Computed values

formula, symmetry, theory, K0 [GPa]
Sc₄Ir₃Pt, "P4/mmm, tetragonal", DFT-r2SCAN, 172
HfTiPdAg, "P4mm, tetragonal", DFT-r2SCAN, 130
CaTiO(PO₄), "C2/c, monoclinic", r2SCAN+U, 114
YNi2Sn2, C2/m, DFT-r2SCAN, 102
Ho₅In₃, "I4/mcm, tetragonal", DFT-r2SCAN, 59
V₄Cr₃Ga, "P4/mmm, tetragonal", DFT-r2SCAN, 98
MnP3O9, Cc, r2SCAN+U, 53
Ca₃Zn₂In₂, "Cmmm, orthorhombic", DFT-r2SCAN, 39
Ti₃Se₂, "I4/mmm, tetragonal", r2SCAN+rVV10, 62
CaYMgZn, "P4mm, tetragonal", DFT-r2SCAN, 39
Sr2Au4Ga3Sn, P-4m2, DFT-r2SCAN, 76
Y₂Ir₂Ga, "C2/c, monoclinic", DFT-r2SCAN, 122